DFT results

Compound & Space group & System & Method & E$_{vac}$ − E$_F$ [eV] \\
\hline
BaNb$_4$O$_6$ & P4/mmm & (100) slab, terminated by Nb$_3$O$_3$ over BaNbO$_3$ & r2SCAN & 3.26 \\
FeSn2 & I4/mcm & (110) surface, ending in Sn over 2 Fe & r2SCAN & 4.43 \\
Ti6Al2N & P-3m1 & (10-11) surface, ending in 2 Ti over TiAl & r2SCAN & 3.69 \\
Y$_3$NiPt$_2$Zn$_3$ & P-62m & (11-21) slab, terminated by 2 Pt over 2 Y & r2SCAN & 3.45 \\